First-principles data

Crystal	System	Theory	Remark	Result
unsupported (101) nanosheet comprising 8 cationic layers of orthorhombic Pca21-HfO2	polar axis along c, under +1.5% biaxial strain, clean surfaces	r²SCAN+rVV10	the same calculation in HSE06 missed its lab check; it may have no barrier to the lower form; only metastable; the k-mesh can miss a band edge	ionisation energy (from the bulk band edge, polarization's positive face) 5.66 eV; ionisation energy (from the bulk band edge, polarization's negative face) 7.77 eV
unsupported (110) nanosheet comprising 8 cationic layers of orthorhombic Pca21-ZrO2	polar axis along c, under +1.5% biaxial strain, clean surfaces	HSE06 on r²SCAN+rVV10 geometries	this method missed its lab check; the k-mesh can miss a band edge	ionisation energy (from the bulk band edge, mean of both faces) 6.77 eV
vacuum-separated Hf0.5Zr0.5O2 (001) slab containing 6 cation layers and constructed from the monoclinic structure (space group P21/c)	Hf and Zr occupying alternate planes, 2×1 surface unit cell, adsorbate-free	one-shot HSE06 on r²SCAN+rVV10 orbitals and geometries	this method missed its lab check; the k-mesh can miss a band edge	ionisation energy (from the bulk band edge, face with the higher vacuum level) 9.01 eV; ionisation energy (from the bulk band edge, face with the lower vacuum level) 8.53 eV